First-principles data

## monoclinic InPtBa [C2/m]
r²SCAN results
EFG tensor eigenvalue V_zz for Pt: 32.1 ×10²¹ V/m²
platinum electric field gradient (EFG) asymmetry parameter: 0.19

## Ca5Pt2Au [I4/mcm], 197Au Mössbauer spectrum
r²SCAN results
Au Mössbauer ΔE_Q: -1.25 mm/s
EFG tensor eigenvalue V_zz for Au: -11.7 ×10²¹ V/m²
gold electric field gradient (EFG) asymmetry parameter: 0.00

## Th2CH [P3m1]
r²SCAN results
worst-axis ρ_0λ: 24.3 ×10⁻¹⁶ Ω m²

## matlockite-type EuIF
r2SCAN+U results
Θ_CW: -3.4 K

## monoclinic V₄CsS₈ [C2]
HSE06 results
calculated E_g: 0.58 eV

## glassy Se₀.₇₅Sb₀.₂₅
r2SCAN+rVV10 results
mean Born effective charge of antimony: 2.73 e
mean Born effective charge of selenium: -0.91 e

## tetragonal AuRhLa₄ [P4/mcc]
r²SCAN results
DOS at E_F: 0.91 per eV per atom

## Fe9Ge [C2/m]
r2SCAN+SOC results
MCA constant: 0.17 MJ/m³
anisotropy energy E_ani: 0.014 meV per magnetic atom
μ₀H_K: 0.19 T
theoretical maximum energy product: 309 kJ/m³

## Cs2KRhOF5 [I4mm]
r²SCAN results
saturation magnetisation μ_0M_s: 0.063 T

## tetragonal Al₅IrCa [P4/mmm], 193Ir Mössbauer parameters
r²SCAN results
Ir Mössbauer ΔE_Q: 0.69 mm/s
EFG tensor eigenvalue V_zz for Ir: 4.45 ×10²¹ V/m²
iridium electric field gradient (EFG) asymmetry parameter: 0.00

## La4ZnN2 [Cmcm]
r²SCAN results
worst-axis ρ_0λ: 76.0 ×10⁻¹⁶ Ω m²

## orthorhombic Au₃RuNb₁₀Ta₂ [Pmmm]
r²SCAN results
ruthenium electric field gradient (EFG) asymmetry parameter: 0.02

## AlGaN₂ (101̄0) contacted by V₃Ir
r²SCAN results
γ_int: 2.22 J m-2

## triclinic ZrHf₃O₈ [P1̄], point defect Mn_Hf, 2i Wyckoff site with reduced coordinates (0.22, 0.21, 0.98)
r2SCAN with HSE06 band edges results
remark: further charges may be stable
ZPL of the conduction-band-to-defect transition (initial charge state 0): 3.07 eV
reorganization energy for electron capture by the q = 0 defect: 1.19 eV
average vibrational quantum for electron capture by a centre of charge 0: 70 meV
lower limit on the Huang–Rhys factor for electron capture by a center of charge 0: 17.1
configuration-coordinate crossing-point barrier for electron capture by the 0 charge state: 0.73 eV
luminescence band maximum for radiative capture of an electron by the defect with charge 0: 1.87 eV

## AgIn3P2Te2 [P-4m2], Ni on In's site, site 1d at 0 0 0.5, in the growth that favours it most
r2SCAN+rVV10 with HSE06 band edges results
remark: further charges may be stable
formation energy (E_F = E_g/2): 1.70 eV

## tetragonal InPt₂MgSr [I4̄m2]
r²SCAN results
EFG tensor eigenvalue V_zz for Pt: -20.7 ×10²¹ V/m²
platinum electric field gradient (EFG) asymmetry parameter: 0.55

## monoclinic IrHg₃K₂O₆ [C2/m]
r²SCAN results
Ir quadrupolar coupling constant C_Q (absolute value): 206 MHz
highest ν_NQR(Ir): 110 MHz

## LaO [Fddd]
r2SCAN+rVV10 results
magnetization M: 0.00 μB/atom

## single-layer ZrS₂/AuAl₂ (111)
r2SCAN+rVV10 results
sheet-induced vacuum level shift: 0.881 eV

## rhombohedral Ti₂MnGeO₆ [R3]
r2SCAN+U results
√⟨u²⟩ per Cartesian component for Mn at 298 K: 0.102 Å
√⟨u²⟩ per Cartesian component for Ti at 298 K: 0.081 Å
√⟨u²⟩ per Cartesian component for Ge at 298 K: 0.084 Å
√⟨u²⟩ per Cartesian component for O at 298 K: 0.095 Å

## tetragonal OsU₂C₂ [I4/mmm]
r²SCAN results
EFG tensor eigenvalue V_zz for Os: -51.8 ×10²¹ V/m²
osmium electric field gradient (EFG) asymmetry parameter: 0.00
Os quadrupolar coupling constant C_Q (absolute value): 1078 MHz
highest ν_NQR(Os): 539 MHz
EFG tensor eigenvalue V_zz for C: 0.09 ×10²¹ V/m²

## film of a-Sc₀.₉Sr₀.₁O₁.₄₅ on GaN
r²SCAN results
remark: a learned potential made the glass
gate dielectric density: 3.745 g/cm³
ε_inf (insulator): 4.057

## CoIr2 [Cmcm]
r2SCAN+SOC results
MCA constant: 0.56 MJ/m³
anisotropy energy E_ani: 0.14 meV per magnetic atom

## scrutinyite-type tin dioxide, holes
HSE06+SOC results
(S²σ/τ)_max at T = 300 K: 36 ×10¹⁰ W/(m K² s)
(S²σ/τ)_max at T = 600 K: 48 ×10¹⁰ W/(m K² s)
(S²σ/τ)_max at T = 900 K: 49 ×10¹⁰ W/(m K² s)